With RPBE//r²SCAN+rVV10, we obtain for bare Cu(110) following oxygen adsorption, 11.2 × 10¹⁴ cm⁻² O added (0.72 nm² cell) (remark: a rebuilt layer, which a real surface needn't reach; r2SCAN+rVV10 missed its lab check on level shifts; r2SCAN+rVV10's magnetism here may be an artefact) a work function of 4.54 eV and a change in work function from the unmodified surface of 0.24 eV.
Calculations on the decomposition of surface-bound H2 to 2 surface-bound hydrogen atoms on Ru(0001) already carrying 7.9 H per nm² (1.02 nm² cell) with harmonic transition-state theory on r²SCAN+rVV10//rev-vdW-DF2 (remark: the same calculation in rev-vdW-DF2 missed its lab check on clean surfaces' barriers) yield a log10 of the forward rate constant in s⁻¹ (200 °C) of 12.7, a log10 of the forward rate constant in s⁻¹ (300 °C) of 12.9, a log10 of the forward rate constant in s⁻¹ (400 °C) of 13.0, a log10 of the backward rate constant in s⁻¹ (300 °C, per site at unit coverages) of 6.7 and a log10 of the reaction probability per collision from the gas (300 °C, if the layer doesn't block it) of 0.0.
With HSE06 + Boltzmann transport with a constant mean free path, we obtain for LuNiSn4 (Cmmm) (r2SCAN structure, axes a < c < b) (remark: not checked against measurements) a transverse orbital magnetoresistance Δρ/ρ (averaged over three axes, with field times mean free path at 100 T nm) of 6.4 %, a transverse orbital magnetoresistance Δρ/ρ (averaged over three axes, with field times mean free path at 1000 T nm) of 120 %, a longitudinal orbital magnetoresistance Δρ/ρ (averaged over three axes, with field times mean free path at 100 T nm) of 2.8 % and a longitudinal orbital magnetoresistance Δρ/ρ (averaged over three axes, with field times mean free path at 1000 T nm) of 30 %.
With PBEsol on r²SCAN geometries, we obtain for the Si primary knock-on atom (PKA) in silicon nitride (β-Si3N4 structure, bonded to 4 N, 182-atom cell at 0 K, kicked about 3° off [10-10], 51° from pointing at a bonded neighbour, on a line that passes 1.1 Å from the Si atom 2.8 Å ahead, one trajectory after a recoil of 35.7 eV) (remark: not checked against measurements) a potential energy over the perfect crystal's (at the trajectory's highest frame) of 26.50 eV.
Calculations on In(HS)(H2O)5²⁺ (aq) (distorted octahedral, singlet; ligand, in any protonation state: sulfide) with ωB97M-V/SMD//B3LYP-D4 with no outer waters yield an intrinsic atomic orbital charge on In of 1.50 e, an intrinsic atomic orbital charge on the HS ligand of -0.37 e, a mean intrinsic atomic orbital charge per water ligand of 0.18 e and an intrinsic atomic orbital charge on the most positive H of 0.443 e.
Calculations on one N2 molecule in a-SiO2 (at one cell's bottleneck, in a ring of 8 Si and 8 O atoms, centred 2.04 Å from the nearest atom of the undisturbed glass, closest contact N to O 2.59 Å, at the transition state) with r²SCAN+rVV10 (remark: a learned potential made the glass) yield a harmonic wavenumber of the guest with the glass held still (highest mode) of 2490 cm-1, a harmonic wavenumber of the guest with the glass held still (2nd highest mode) of 270 cm-1, a harmonic wavenumber of the guest with the glass held still (3rd highest mode) of 230 cm-1, a harmonic wavenumber of the guest with the glass held still (4th highest mode) of 190 cm-1 and a harmonic wavenumber of the guest with the glass held still (5th highest mode) of 160 cm-1.
With r²SCAN+rVV10, we obtain for single Mo atom on freestanding 1H-WS2 monolayer with one S vacancy in the top S layer (remark: this method missed its lab check) a binding energy (at its deepest site, against the free atom, positive if bound) of 3.53 eV, an energy relative to the free atom (at the transition state for passing through) of 1.34 eV, an energy relative to bulk Mo (at its deepest site) of 2.46 eV, an energy relative to bulk Mo (at the transition state for passing through) of 7.34 eV, an energy relative to an adatom on the pristine sheet (at its deepest site) of -2.72 eV and an energy relative to an adatom on the pristine sheet (at the transition state for passing through) of 2.15 eV.
Calculations on a surface Si atom (bonded to H and 3 Si; 0.9 Å below the adsorbate-free surface's top heavy atom) beside reacted Cl2 (split into 2 × Cl (on Si)) on H-terminated Si(111) (one H per top-layer Si atom) (coverage 0.87 per nm²) with PBEsol ΔSCF on r²SCAN+rVV10 geometries (remark: other products may be lower) yield a core-level Si 2p3/2 binding energy (from the vacuum level of the adsorbate-free surface, calibrated to one measured line) of 104.16 eV and a core-level Si 2p3/2 binding-energy shift (relative to the substrate's own line) of 0.04 eV.
With rev-vdW-DF2, we obtain for the saddle point for O migration into the Al/Ir-terminated (110) surface of IrAl (2.0 O atoms/nm², between its most stable site up to 2.15 Å deep and that 2.15 to 4.3 Å deep) (remark: a whole plane shifted sideways, so it may depend on the slab's size) a height of O above the clean surface's top atoms of -3.02 Å, a distance from O to the nearest Al of 1.77 Å, a distance from O to the nearest Ir of 2.08 Å and a Bader charge of O of -1.39 e.
With r2SCAN meta-GGA, we obtain for a nitrogen-for-oxygen substitution neighboring hydrogen at an interstitial site (N_O–H_i) in corundum (alumina) (in its lowest form at each charge) (remark: the pair may not be bound; not checked against measurements) a transition level above valence band (0/-2) of 6.04 eV, a pressure coefficient of the transition level's height above the valence band (0/-2) of 18 meV/GPa and a pressure coefficient of the transition level's depth below the conduction band (0/-2) of 32 meV/GPa.
With PBE0-D3(BJ), we obtain for the gas-phase reaction Hf(OH)4 → Hf(OH)3 + OH a Hf-O distance to the leaving ligand in the reactant of 1.926 Å, a total Wiberg-Mayer bond order to the leaving ligand of 0.98, a relaxed force constant of the bond that breaks of 300 N/m, a Bader charge on the leaving ligand in the reactant of -0.68 e and an electronic dissociation energy to unrelaxed fragments of 556 kJ/mol.
With r²SCAN on r²SCAN+rVV10 geometries, we obtain for one Ar atom in phosphosilicate glass (PSG) with P:Si = 1:8 (Si32P4O74 model) (at one cell's lowest site, centred 3.26 Å from the nearest atom of the undisturbed glass, closest contact Ar to O 3.27 Å) (remark: not checked against measurements; the glass is a bond-switching model) a solution energy (from the free gas, negative if bound) of -0.08 eV.
Calculations on HfCl4 adsorbed on a full inhibitor layer of aniline (bound by aniline + OH* → C6H6N* + H2O; 2.7 per nm²), less one molecule per cell, on non-crystalline TiO2 with 4.1 surface OH groups per square nanometer (1.46 nm² cell, gas at 10 Pa) with transition-state theory on rev-vdW-DF2//r²SCAN+rVV10 (remark: not checked against measurements; one patch of a glass that a learned potential made; with estimated vibrations) yield a log10 of the equilibrium fractional coverage by the intact molecule, ignoring reactions (250 °C) of 0.0.
Calculations on the cyclo[C(CHCH3)CHCHCHCH](a) → cyclo[C(CCH3)CHCHCHCH](a) + H(a) step on a CoSi2(111) slab with Si termination with rev-vdW-DF2 yield a C-H distance in the transition state (breaking bond) of 1.73 Å, a magnitude of the transition state's imaginary frequency (rigid slab) of 576 cm-1, a net Bader charge on the adsorbate in the transition state of -1.39 e and a zero-point correction to the forward barrier of -0.16 eV.
Calculations on the post-reaction complex of the ligand exchange InCl3 + AlH(CH3)2 → InHCl2 + Al(CH3)2Cl in the gas phase (singlet) with PBE0-D3(BJ)//ωB97X-D3(BJ) (remark: not checked against measurements) yield an enthalpy at 298 K relative to the separated reactants of -211.8 kJ/mol.
With HSE06 (relaxed in HSE06), we obtain for oxygen vacancy in amorphous indium–gallium–zinc oxide (In:Ga:Zn atomic ratio 3:1:1) (remark: a learned potential made the glass; not checked against measurements) a standard deviation over sites of the lowest single-hop barrier (charge +2, the vacancy moves) of 0.32 eV.